{"formula": "yttrium magnesium manganese oxide (Y₄MgMn₃O₁₂)", "sg": "P1̄, no. 2", "xc": "r2SCAN + SOC", "magnetic anisotropy constant [MJ/m³]": 0.22, "magnetic anisotropy energy [meV per magnetic atom]": 0.10, "magnetic anisotropy field [T]": 0.98, "magnetic hardness parameter": 0.92, "bound on the energy product [kJ/m³]": 66}
{"formula": "iron zirconium fluoride (FeZr₃F₁₅)", "sg": "R3̄c, no. 167", "xc": "r2SCAN + SOC", "magnetic anisotropy constant [MJ/m³]": -0.0051, "magnetic anisotropy energy [meV per magnetic atom]": -0.0072}